DFT results

orthorhombic Al2W3O12; MS2; isotropic shear modulus 41.8 GPa; isotropic Young's modulus 100 GPa; isotropic Poisson's ratio 0.197; elastic constant C11 86.8 GPa; elastic constant C12 16.7 GPa; elastic constant C13 13.9 GPa
B1 SrO; MS2; isotropic shear modulus 60.9 GPa; isotropic Young's modulus 150 GPa; isotropic Poisson's ratio 0.233; elastic constant C11 186 GPa; elastic constant C12 47.6 GPa; elastic constant C13 47.6 GPa; vs experiment: shear modulus = 58.7 GPa, Young's modulus = 143 GPa (cubic, polycrystal, 293 K, isotropic average from single-crystal data), Poisson's ratio = 0.21 (cubic, 293 K, polycrystal average from single-crystal data), C11 = 173 GPa (NaCl type, single crystal, 298 K), C12 = 43.5 GPa (cubic, single crystal, 300 K)